Q: What does transition-state theory on optB88-vdW//r2SCAN+rVV10 give for benzoic acid adsorbed on amorphous SiO2 with 4.1 OH per nm² (1.45 nm² cell) (remark: not checked against measurements; one patch of a glass that a learned potential made; the slab has a lower form)?
A: The Ea(molecular desorption, 250 °C) in the Arrhenius rate law is 1.53 eV, the lg(k_des/s⁻¹), molecular desorption, T = 150 °C is 1.0, the lg(k_des/s⁻¹), molecular desorption, T = 250 °C is 4.5, the lg(k_des/s⁻¹), molecular desorption, T = 350 °C is 6.8 and the lg(k_des/s⁻¹), molecular desorption, T = 450 °C is 8.5.